Relaxed structures from a DFT study of Mo on Ti's site at the coherent twin boundary through the cations on (111) in TiN (Fm-3m)

They can include metastable forms and reference structures, such as a clean host or a free molecule. Learned potentials proposed many of the starting structures, and made any amorphous part.

A guest at one site (MoN126Ti125), relaxed in r2SCAN:
252
Lattice="8.9782 0 0 -4.4891 7.7754 0 0 0 34.3876" pbc="T T T"
Ti 1.496 0.864 1.144
Ti 4.49 0.865 1.148
Ti 7.481 0.865 1.148
Ti -0.001 3.456 1.148
Ti 2.994 3.456 1.148
Ti 5.985 3.456 1.146
Ti -1.497 6.047 1.148
Ti 1.496 6.048 1.137
Ti 4.489 6.047 1.148
N -0.001 1.728 2.363
N 2.993 1.728 2.363
N 5.985 1.727 2.363
N -1.496 4.32 2.363
N 1.496 4.321 2.363
N 4.488 4.32 2.363
N -2.993 6.911 2.363
N 0.001 6.911 2.363
N 2.992 6.911 2.363
Ti 0.005 0.003 3.581
Ti 2.988 0.003 3.581
Ti 5.985 0 3.585
Ti 1.496 2.586 3.581
Ti 4.493 2.594 3.578
Ti 7.478 2.594 3.578
Ti 0 5.184 3.585
Ti 2.993 5.184 3.585
Ti 5.985 5.18 3.578
N 1.496 0.864 4.819
N 4.49 0.864 4.815
N 7.481 0.864 4.815
N -0.001 3.457 4.815
N 2.994 3.457 4.815
N 5.985 3.456 4.822
N -1.496 6.046 4.815
N 1.496 6.048 4.822
N 4.489 6.046 4.815
Ti -0.01 1.734 6.012
Ti 3.003 1.734 6.012
Ti 5.985 1.727 6.039
Ti -1.495 4.32 6.039
Ti 1.496 4.332 6.026
Ti 4.488 4.32 6.039
Ti -2.993 6.9 6.012
Ti 0.011 6.905 6.026
Ti 2.982 6.905 6.026
N 0 0 7.226
N 2.993 0 7.226
N 5.985 0.003 7.23
N -1.491 2.589 7.231
N 1.496 2.592 7.226
N 4.484 2.589 7.231
N -2.993 5.19 7.231
N -0.003 5.182 7.23
N 2.996 5.182 7.23
Mo 1.496 0.864 8.526
Ti 4.475 0.867 8.526
Ti 7.496 0.867 8.526
Ti 0.005 3.442 8.526
Ti 2.988 3.442 8.526
Ti 5.985 3.456 8.526
Ti 1.496 6.048 8.526
Ti -1.506 6.059 8.526
Ti 4.499 6.059 8.526
N -0.001 0 9.825
N 2.993 0 9.825
N 5.985 0.003 9.821
N -1.491 2.589 9.82
N 1.496 2.592 9.825
N 4.484 2.589 9.82
N -2.993 5.19 9.82
N -0.003 5.182 9.821
N 2.996 5.182 9.821
Ti -0.01 1.734 11.039
Ti 3.003 1.734 11.039
Ti 5.985 1.727 11.012
Ti -1.495 4.32 11.012
Ti 1.496 4.332 11.025
Ti 4.488 4.32 11.012
Ti -2.993 6.9 11.039
Ti 0.011 6.905 11.025
Ti 2.982 6.905 11.025
N 1.496 0.864 12.232
N 4.49 0.864 12.236
N 7.481 0.864 12.236
N -0.001 3.457 12.236
N 2.994 3.457 12.236
N 5.985 3.456 12.229
N -1.496 6.046 12.236
N 1.496 6.048 12.229
N 4.489 6.046 12.236
Ti 0.005 0.003 13.47
Ti 2.988 0.003 13.47
Ti 5.985 0 13.466
Ti 1.496 2.586 13.47
Ti 4.492 2.594 13.473
Ti 7.479 2.594 13.473
Ti 0 5.184 13.466
Ti 2.993 5.184 13.466
Ti 5.985 5.18 13.473
N -0.001 1.728 14.688
N 2.993 1.728 14.688
N 5.985 1.727 14.688
N -1.496 4.32 14.688
N 1.496 4.321 14.687
N 4.488 4.32 14.688
N -2.993 6.911 14.688
N 0.001 6.911 14.687
N 2.992 6.911 14.687
Ti 1.496 0.864 15.907
Ti 4.49 0.865 15.903
Ti 7.481 0.865 15.903
Ti -0.001 3.456 15.903
Ti 2.994 3.456 15.903
Ti 5.985 3.456 15.905
Ti -1.497 6.047 15.903
Ti 1.496 6.048 15.913
Ti 4.489 6.047 15.903
N 0 0 17.127
N 2.993 0 17.127
N 5.985 0 17.126
N -1.497 2.592 17.126
N 1.496 2.592 17.127
N 4.489 2.592 17.126
N -2.993 5.183 17.126
N 0 5.183 17.126
N 2.993 5.183 17.126
Ti 5.985 1.726 18.349
Ti -1.495 4.321 18.349
Ti 1.496 4.32 18.35
Ti 4.488 4.321 18.349
Ti 0 6.911 18.35
Ti 2.993 6.911 18.35
Ti 0 1.728 18.35
Ti 2.993 1.728 18.35
Ti -2.993 6.911 18.35
N 1.496 0.864 19.567
N 4.489 0.864 19.567
N 7.482 0.864 19.567
N 0 3.455 19.567
N 2.993 3.455 19.567
N 5.985 3.456 19.566
N -1.497 6.048 19.567
N 1.496 6.048 19.567
N 4.489 6.048 19.567
Ti 2.993 0 20.781
Ti 5.985 0.001 20.782
Ti 8.978 0 20.781
Ti -1.496 2.592 20.782
Ti 1.496 2.593 20.781
Ti 4.489 2.592 20.782
Ti -2.993 5.183 20.782
Ti -0.001 5.183 20.782
Ti 2.993 5.183 20.782
N 0 1.728 22.017
N 2.993 1.728 22.017
N 5.985 1.728 22.018
N -1.496 4.32 22.018
N 1.496 4.319 22.018
N 4.489 4.32 22.018
N -2.993 6.911 22.017
N 0 6.912 22.018
N 2.993 6.912 22.018
Ti 1.496 0.864 23.237
Ti 4.489 0.864 23.238
Ti 7.482 0.864 23.238
Ti 0 3.456 23.238
Ti 2.993 3.456 23.238
Ti 5.985 3.456 23.236
Ti -1.496 6.047 23.238
Ti 1.496 6.048 23.236
Ti 4.489 6.047 23.238
N 0 0 24.426
N 2.993 0 24.426
N 5.985 0 24.426
N -1.496 2.592 24.426
N 1.496 2.592 24.426
N 4.489 2.592 24.426
N -2.993 5.184 24.426
N 0 5.184 24.426
N 2.993 5.184 24.426
Ti 0 1.728 25.719
Ti 2.993 1.728 25.719
Ti 5.985 1.728 25.719
Ti -1.497 4.32 25.719
Ti 1.496 4.32 25.719
Ti 4.489 4.32 25.719
Ti -2.993 6.912 25.719
Ti 0 6.911 25.719
Ti 2.993 6.911 25.719
N 0 0 27.013
N 2.993 0 27.013
N 5.985 0 27.013
N -1.496 2.592 27.013
N 1.496 2.592 27.013
N 4.489 2.592 27.013
N -2.993 5.184 27.013
N 0 5.183 27.013
N 2.993 5.183 27.013
Ti 1.496 0.864 28.202
Ti 4.489 0.864 28.201
Ti 7.482 0.864 28.201
Ti 0 3.456 28.201
Ti 2.993 3.456 28.201
Ti 5.985 3.456 28.203
Ti -1.496 6.048 28.201
Ti 1.496 6.048 28.202
Ti 4.489 6.048 28.201
N 0 1.728 29.421
N 2.993 1.728 29.421
N 5.985 1.728 29.42
N -1.496 4.32 29.42
N 1.496 4.319 29.421
N 4.489 4.32 29.42
N -2.993 6.911 29.421
N 0 6.912 29.421
N 2.993 6.912 29.421
Ti 2.993 0 30.657
Ti 5.985 0.001 30.656
Ti 8.978 0 30.657
Ti -1.496 2.592 30.657
Ti 1.496 2.593 30.657
Ti 4.489 2.592 30.657
Ti -2.993 5.184 30.657
Ti -0.001 5.183 30.656
Ti 2.993 5.183 30.656
N 1.496 0.864 31.871
N 4.489 0.864 31.871
N 7.482 0.864 31.871
N 0 3.455 31.871
N 2.993 3.455 31.871
N 5.985 3.456 31.872
N -1.497 6.048 31.871
N 1.496 6.048 31.872
N 4.489 6.048 31.871
Ti 0 1.728 33.088
Ti 2.993 1.728 33.088
Ti 5.985 1.726 33.089
Ti -1.495 4.321 33.089
Ti 1.496 4.32 33.089
Ti 4.487 4.321 33.089
Ti -2.993 6.911 33.088
Ti 0 6.912 33.089
Ti 2.993 6.912 33.089
N 0 0 34.312
N 2.993 0 34.312
N 5.985 0 34.312
N -1.496 2.592 34.312
N 1.496 2.592 34.312
N 4.489 2.592 34.312
N -2.993 5.183 34.312
N 0 5.183 34.312
N 2.993 5.183 34.312

A guest at one site (MoN126Ti125), relaxed in r2SCAN:
252
Lattice="8.9782 0 0 -4.4891 7.7754 0 0 0 34.3876" pbc="T T T"
Mo 1.496 0.864 1.14
Ti 1.496 6.048 1.147
Ti 4.47 0.863 1.155
Ti 7.501 0.863 1.155
Ti 0.01 3.439 1.155
Ti 2.982 3.439 1.155
Ti 5.985 3.456 1.153
Ti -1.505 6.065 1.155
Ti 4.498 6.065 1.155
N -0.035 1.748 2.404
N 3.027 1.748 2.404
N 5.985 1.722 2.365
N -1.492 4.322 2.365
N 1.496 4.317 2.37
N 4.484 4.322 2.365
N -2.993 6.872 2.404
N -0.003 6.913 2.37
N 2.995 6.913 2.37
Ti 0.007 0.004 3.578
Ti 2.986 0.004 3.578
Ti 1.496 2.584 3.578
Ti 4.514 2.606 3.607
Ti 7.457 2.606 3.607
Ti 0.002 5.185 3.584
Ti 2.991 5.185 3.584
Ti 5.985 5.155 3.607
Ti 1.496 7.774 3.584
N 1.496 0.864 4.822
N 4.485 0.859 4.826
N 7.486 0.859 4.826
N 0.007 3.455 4.826
N 2.986 3.455 4.826
N 5.985 3.456 4.831
N 1.496 6.048 4.827
N -1.494 6.054 4.826
N 4.487 6.054 4.826
Ti 0.004 1.726 6.045
Ti 2.989 1.726 6.045
Ti 5.985 1.739 6.04
Ti -1.506 4.314 6.04
Ti 4.498 4.314 6.04
Ti -2.993 6.916 6.045
Ti 1.496 4.326 6.053
Ti 0.006 6.908 6.053
Ti 2.987 6.908 6.053
N 0 0 7.235
N 2.993 0 7.235
N 5.985 0.002 7.236
N -1.495 2.591 7.238
N 1.496 2.592 7.235
N 4.488 2.591 7.238
N -2.993 5.185 7.238
N -0.002 5.183 7.236
N 2.994 5.183 7.236
Ti 1.496 0.864 8.531
Ti 4.489 0.864 8.529
Ti 7.482 0.864 8.529
Ti 0 3.456 8.529
Ti 2.993 3.456 8.529
Ti 5.985 3.456 8.54
Ti -1.497 6.047 8.529
Ti 1.496 6.048 8.535
Ti 4.489 6.047 8.529
N 2.994 0 9.824
N 8.977 0 9.824
N -1.495 2.591 9.824
N 1.496 2.593 9.824
N 4.488 2.591 9.824
N -2.993 5.185 9.824
N 0.001 5.184 9.824
N 2.992 5.184 9.824
N 1.496 7.774 9.824
Ti -0.001 1.729 11.01
Ti 2.994 1.729 11.01
Ti 5.985 1.728 11.011
Ti -1.496 4.32 11.011
Ti 1.496 4.319 11.012
Ti 4.489 4.32 11.011
Ti -2.993 6.91 11.01
Ti -0.001 6.912 11.012
Ti 2.993 6.912 11.012
N 1.496 0.864 12.231
N 4.489 0.864 12.232
N 7.482 0.864 12.232
N 0 3.456 12.232
N 2.993 3.456 12.232
N 5.985 3.456 12.232
N -1.496 6.048 12.232
N 1.496 6.048 12.231
N 4.489 6.048 12.232
Ti 0 0 13.47
Ti 2.993 0 13.47
Ti 5.985 0 13.471
Ti -1.496 2.592 13.47
Ti 1.496 2.592 13.47
Ti 4.489 2.592 13.47
Ti -2.993 5.184 13.47
Ti 0 5.184 13.471
Ti 2.993 5.184 13.471
N 0 1.728 14.683
N 2.993 1.728 14.683
N 5.985 1.728 14.683
N -1.497 4.32 14.683
N 1.496 4.319 14.683
N 4.489 4.32 14.683
N -2.993 6.912 14.683
N 0 6.912 14.683
N 2.993 6.912 14.683
Ti 1.496 0.864 15.898
Ti 4.489 0.864 15.898
Ti 7.482 0.864 15.898
Ti 0 3.456 15.898
Ti 2.993 3.456 15.898
Ti 5.985 3.456 15.898
Ti -1.496 6.047 15.898
Ti 1.496 6.048 15.898
Ti 4.489 6.047 15.898
N 0 0 17.123
N 2.993 0 17.123
N 5.985 0 17.124
N -1.496 2.592 17.124
N 1.496 2.592 17.123
N 4.489 2.592 17.124
N -2.993 5.184 17.124
N 0 5.184 17.124
N 2.993 5.184 17.124
Ti 0 1.728 18.348
Ti 2.993 1.728 18.348
Ti 5.985 1.728 18.348
Ti -1.496 4.32 18.348
Ti 1.496 4.32 18.348
Ti 4.489 4.32 18.348
Ti -2.993 6.911 18.348
Ti 0 6.911 18.348
Ti 2.993 6.911 18.348
N 1.496 0.864 19.563
N 4.489 0.864 19.564
N 7.482 0.864 19.564
N 0 3.456 19.564
N 2.993 3.456 19.564
N 5.985 3.456 19.563
N -1.496 6.048 19.564
N 1.496 6.048 19.563
N 4.489 6.048 19.564
Ti 0 0 20.777
Ti 2.992 0 20.777
Ti 5.985 0 20.777
Ti -1.497 2.592 20.777
Ti 1.496 2.591 20.777
Ti 4.489 2.592 20.777
Ti -2.993 5.183 20.777
Ti 0 5.184 20.777
Ti 2.992 5.184 20.777
N 0 1.728 22.015
N 2.992 1.728 22.015
N 5.985 1.728 22.015
N -1.497 4.32 22.015
N 1.496 4.32 22.016
N 4.489 4.32 22.015
N -2.993 6.912 22.015
N 0 6.911 22.016
N 2.993 6.911 22.016
Ti 1.496 0.864 23.236
Ti 4.489 0.864 23.234
Ti 7.482 0.864 23.234
Ti 0 3.456 23.234
Ti 2.993 3.456 23.234
Ti 5.985 3.456 23.236
Ti -1.497 6.047 23.234
Ti 1.496 6.048 23.237
Ti 4.489 6.047 23.234
N 0 0 24.423
N 2.993 0 24.423
N 5.985 -0.001 24.423
N -1.497 2.592 24.423
N 1.496 2.592 24.423
N 4.489 2.592 24.423
N -2.993 5.183 24.423
N 0.001 5.184 24.423
N 2.992 5.184 24.423
Ti 0 1.728 25.717
Ti 2.993 1.728 25.717
Ti 5.985 1.727 25.717
Ti -1.495 4.32 25.717
Ti 1.496 4.318 25.717
Ti 4.488 4.32 25.717
Ti -2.993 6.911 25.717
Ti -0.002 6.912 25.717
Ti 2.994 6.912 25.717
N -0.001 0 27.012
N 2.993 0 27.012
N 5.985 0 27.011
N -1.497 2.592 27.01
N 1.496 2.592 27.012
N 4.49 2.592 27.01
N -2.993 5.183 27.01
N 0 5.183 27.011
N 2.993 5.183 27.011
Ti 1.496 0.864 28.195
Ti 4.488 0.867 28.202
Ti 7.483 0.867 28.202
Ti -0.002 3.453 28.202
Ti 2.995 3.453 28.202
Ti 5.985 3.456 28.201
Ti -1.499 6.047 28.202
Ti 1.496 6.048 28.186
Ti 4.492 6.047 28.202
N 0 1.728 29.42
N 2.992 1.728 29.42
N 5.985 1.726 29.419
N -1.494 4.321 29.419
N 1.496 4.321 29.417
N 4.487 4.321 29.419
N -2.993 6.912 29.42
N 0.001 6.911 29.417
N 2.992 6.911 29.417
Ti 0.006 0.004 30.657
Ti 2.986 0.004 30.657
Ti 1.496 2.584 30.657
Ti 4.497 2.596 30.654
Ti 7.474 2.596 30.654
Ti 0.002 5.185 30.654
Ti 2.991 5.185 30.654
Ti 5.985 5.175 30.654
Ti 1.496 7.773 30.654
N 1.496 0.864 31.88
N 4.486 0.867 31.871
N 7.485 0.867 31.871
N -0.001 3.451 31.871
N 2.994 3.451 31.871
N 5.985 3.456 31.875
N -1.501 6.048 31.871
N 1.496 6.048 31.87
N 4.494 6.048 31.871
Ti 0.006 1.725 33.101
Ti 2.987 1.725 33.101
Ti 5.985 1.729 33.091
Ti -1.497 4.319 33.091
Ti 1.496 4.335 33.073
Ti 4.49 4.319 33.091
Ti -2.993 6.918 33.101
Ti 0.014 6.904 33.073
Ti 2.979 6.904 33.073
N 5.985 0.005 34.32
N -1.493 2.59 34.318
N 1.496 2.637 34.282
N 4.486 2.59 34.318
N -2.993 5.187 34.318
N -0.004 5.181 34.32
N 2.997 5.181 34.32
N -1.458 7.753 34.282
N 4.45 7.753 34.282
